DFT results

With SOGGA, we obtain for Hg6ZnCd5Se4Te8 (No. 42) (remark: doubtful: it includes the strain energy of another functional's geometry) an excess enthalpy over a mechanical mixture of Pmm2 Hg3Zn3Se2Te4 and Pmm2 Hg3Cd3Se2Te4 of 0.233 meV/atom.